First-principles data

bare W(110), surface W atom (bonded to 10 W, and to W of the adsorbate; level with the adsorbate-free surface's top heavy atom) beside reacted WCl5 (split into Cl3W (on W) and 2 × Cl (on W)), coverage 0.88 per nm² by PBEsol ΔSCF on r²SCAN+rVV10 geometries (remark: its lab check passed, but had no case like this; other products may be lower) -> W 4f7/2 core-level binding energy relative to E_F (calibrated against one experimental peak) 31.00 eV, binding energy offset of the tungsten 4f7/2 photoemission peak from the substrate's own peak -0.40 eV